{"compound": "Mg2MoO5", "space_group": "Cmcm", "system": "at 5 GPa", "method": "hybrid DFT (HSE06)", "calculated bandgap [eV]": 3.06}
{"compound": "Cl₆Rb₂Se", "space_group": "Fm3̄m", "method": "HSEsol", "calculated bandgap [eV]": 3.26}